Computed values

PbBPO5 [P3121], neutral O vacancy (next to 1 P), 24-atom cell, from the pure elements / r2SCAN / E_f: 4.29 eV
Pt3Fe [I4/mmm, No. 139], (100)-oriented surface, 7.7 Å film / r2SCAN / surface formation energy: 2.13 J m-2
La2PdZnAs2O2 [P-4m2], neutral La vacancy, 32-atom cell / BEEF-vdW / density of electronic states g(E) within roughly 0.4 eV on either side of the Fermi level: 0.381 states/eV per atom
Sn3Y5 [P63/mcm, No. 193], Zn_Sn defect, 1 in 12 / r2SCAN / density of electronic states g(E) within roughly 0.4 eV on either side of the Fermi level: 0.622 states/eV per atom
Ag3Pt2 [I4/mmm, No. 139], (101)-oriented surface, 11.0 Å film / r2SCAN+SOC / density of electronic states g(E) within roughly 0.2 eV on either side of the Fermi level: 0.464 states/eV per atom
RhPd12Ag3 [P4/mmm] / TASK (remark: doubtful: the run may have ended in a false, metastable or unconverged electronic or spin state) / density of electronic states g(E) within roughly 0.4 eV on either side of the Fermi level: 1.180 states/eV per atom / degree of spin polarisation around EF: -1.12 % / maximum site-projected spin moment: 0.042 Bohr magnetons
ScYN2 [P2/m, No. 10], P_N defect (site 2 of 4), 1 in 12 / r2SCAN+rVV10 / substitution energy: 2.57 eV
Rh5Al [Cmmm], Zn substituting for Al, 1 in 6 / HSE06 / density of electronic states g(E) within roughly 0.4 eV on either side of the Fermi level: 0.756 states/eV per atom